Calculated properties

* Ce3FeIn (Pm-3m): r²SCAN Hill-averaged Poisson ratio 0.343, longitudinal sound speed in the polycrystalline material 3.605 km/s, transverse elastic wave velocity in the polycrystal 1.765 km/s, elastic-constant Debye temperature TD 199.4 K
* tetragonal Nb2N (niobium nitride) (I41/amd): vdW-DF-cx (remark: doubtful: it includes the strain energy of another functional's geometry) E_f -1.14 eV atom⁻¹; vs experiment: Nb2N (phase not stated): formation enthalpy = -59.9 kcal/mol (298 K)
* orthorhombic PbSn2Se3 (lead tin selenide) (Immm), +2.25% (001) biaxial strain: HSE06 theoretical band gap 0.00 eV
* Cs2PdF6 (Fm-3m), on the lattice of Fr2PdF6: r²SCAN arithmetic mean of the Voigt and Reuss shear moduli 6.42 GPa, modulus of elasticity (Hill average) 16.52 GPa, elastic modulus C11 21.81 GPa, elastic modulus C12 8.48 GPa, elastic modulus C44 6.25 GPa